Computed values

formula	symmetry	case	method	remark	result
restructured a-SiO2 with F after adsorption of 0.7 HF molecules per nm²	-	1.45 nm² supercell	r2SCAN+rVV10	a rebuilt layer, which a real surface needn't reach; one patch of a glass that a learned potential made	q_F from Bader charge analysis, averaged over added F with 1 Si in the first coordination shell -0.86 e; ⟨d(F–Si)⟩ for added F bonded to 1 Si 1.566 Å
the aqueous equilibrium [Cu(C2H3N3)(H2O)2]⁺ + C2H3N3 ⇌ [Cu(C2H3N3)2]⁺ + 2 H2O	-	ligand, in any protonation state: 1,2,4-triazole	ωB97M-V/SMD//B3LYP-D4 with no outer waters	this method missed its lab check; the method's mean absolute error on like measurements is 8.1 log units	log K for binding at 25 °C 4.5; standard Gibbs energy of reaction (Δ_rG°) at 25 °C -25.6 kJ mol⁻¹
β-Si3N4(0001) (6.0 NH2/nm², 6.0 NH/nm²)	-	Ta atom (in Cl3H2NTa; bonded to N and 3 Cl, and to N of the surface) of the adsorbed product of the step N-TaCl4* + NH3 → N-TaCl3(NH2)* + HCl (earlier: TaCl5 binds at N-H and loses Cl as HCl), θ = 0.67 nm⁻²	r2SCAN on r2SCAN+rVV10 geometries	the product may have lower forms	initial-state Bader charge of Ta (no core hole) 2.51 e; Bader charge on core-ionised Ta, counting the hole's positive charge 2.27 e; number of electrons gained by the adsorbate on core-hole formation from Bader analysis, which overestimates the charge transfer 0.50
zinc-blende SiGe	F-43m	interstitial H, an ordered alloy, net spin 0 μB at charge +1 and 1 μB at charge 0, in a metastable form at charge 0	HISS	one charge is never the lowest (negative U); such barriers missed their lab check, and real ones can be far lower	Marcus activation energy for electron capture by the defect in charge state +1 0.09 eV; Marcus barrier height for hole trapping at the defect with charge 0 2.29 eV
gas-phase reaction MgCl(OEt) → MgCl + OEt	-	-	PBE0-D3(BJ)	not checked against measurements	reaction enthalpy for bond cleavage at 298 K 361.8 kJ mol⁻¹; molar reaction entropy Δ_rS_m at 298 K and 1 bar 158 J/(mol K)
an extra O atom in amorphous W36Si14N50	-	in one cell, at the most stable site, with nearby atoms Si 1.63, W 2.02, W 2.21 Å away	r2SCAN	a learned potential made the glass	Bader charge on O -1.46 e; approximate partial atomic volume of oxygen 5.3 Å³; maximum host-atom displacement d_max (found for silicon) 0.37 Å
MoOI* dissociation to MoO* + I* at the (321) surface of molybdenum	-	-	rev-vdW-DF2	an earlier saddle may be higher	TS Mo···I distance (bond cleavage) 4.13 Å; abs(ν_imag) at the TS, rigid slab 27 cm^-1; transition-state net Bader charge of the adsorbate -1.22 e; ΔZPE‡ (forward) 0.00 eV
W(110) (clean surface)	-	full inhibitor layer of dichlorodimethylsilane (bound by SiMe2Cl2 → SiC2H6* + 2 Cl*), inhibitor coverage 2.0 nm⁻² (molecules), 1.48 nm² cell	r2SCAN+rVV10	its electronic state is in doubt	widest pinhole diameter upon removal of the most weakly adsorbed molecule 4.2 Å; fractional surface coverage by the molecules' van der Waals spheres 0.83; maximum gap diameter, d_max 2.4 Å; average adsorbate height above the surface (to the top atom of each molecule) 4.5 Å
reaction Ru(C6H6)(tmm)* → Ru(CH2C(CH)CH2)(C6H6)* + H* on Ru(0001)	-	tmm: trimethylenemethane	harmonic transition-state theory on RPBE//rev-vdW-DF2	the reactant is unbound in this method, so this means little	log10(k_f/s⁻¹) at 200 °C 9.7; log10(k_f/s⁻¹) at 300 °C 10.2; log10(k_f/s⁻¹) at 400 °C 10.5
sapphire (Al2O3)	-	In(Al) defect, isotropic average, with 1e20 neutral defects per cm³	r2SCAN + T-matrix and Boltzmann transport	this method missed its lab check	lattice thermal conductivity κ_L at 300 K in the mass-only approximation for defect scattering 30.4 W/(m K); LTC at 300 K with the defect modelled solely by changes in interatomic force constants 35.8 W/(m K)
a-GaZnO (Ga:Zn = 2:1)	-	O atom (bonded to 1 Ga and 3 Zn at 1.80 to 2.11 Å), melt-quench model no. 2, without defects	LAK on r2SCAN geometries	such values missed their lab check; a learned potential made the glass	¹⁷O QCC (C_Q) -4.83 MHz
a-InGaZnO4 (cooling rate 3 K/ps)	-	In atom (neighbours O at 2.08, 2.11, 2.21, 2.25, 2.42 and 2.46 Å; nearest metal Ga at 3.18 Å; 5.35 Å from the defect) at an O vacancy (charge +1; the missing O was bonded to 2 In, 1 Ga and 1 Zn; nearest metals Zn at 1.8 Å, In at 2.0 Å, Ga at 2.1 Å, In at 3.1 Å and Ga at 3.6 Å)	HSE06 on r2SCAN geometries	a learned potential made the glass; it may ionize in a larger cell; this form is never the stable one in HSE06	s-like net spin within the atom's PAW radius 0.003 electrons; spin-up minus spin-down p occupancy of the atom's PAW sphere 0.001 electrons; n_d↑ − n_d↓ in the atom's PAW sphere 0.000 electrons
adsorbed PF2O on Rh(211)	-	-	rev-vdW-DF2	-	shortest O–Rh bond length between adsorbate and surface 2.19 Å; shortest P–Rh bond length between adsorbate and surface 2.24 Å; intramolecular O–P bond length of the adsorbed species 1.59 Å; intramolecular P–F bond length of the adsorbed species 1.59 Å
wurtzite GaN alloyed with Zn and Hf at 16.7% and 16.7% of the cation sites, respectively	-	(0001) film, ε_xx = ε_yy = -2%, single SQS cell (Ga32Zn8Hf8N48)	r2SCAN+rVV10	-	cell volume per cation 23.40 Å³; axial ratio 1.660; mean wurtzite internal parameter u 0.3739; in-plane film stress, averaged over the two in-plane directions (tensile > 0) -7.2 GPa
a-InZnO (In:Zn = 1:2)	-	O atom (bonded to 2 In and 2 Zn at 1.97 to 2.20 Å) (the higher in coupling of 2 such), melt-quench model no. 1, without defects	r2SCAN with semicore states	such values missed their lab check; a learned potential made the glass	¹⁷O QCC (C_Q) 2.01 MHz
bare Cu2O(111) surface	-	surface Cu atom (bonded to 2 O; 0.7 Å below the surface's top heavy atom; one of 12 alike)	r2SCAN ΔSCF on r2SCAN+rVV10 geometries	its lab check passed, but had no case like this; another termination may be more stable; the surface is metastable, as it has a lower form; its calibration, in a metal, may not carry over; less sure, as electrons probably drifted into a level that the hole pulls down; less sure for a transition metal in a compound	vacuum-referenced Cu 2p3/2 core-level binding energy calibrated against one experimental peak 937.66 eV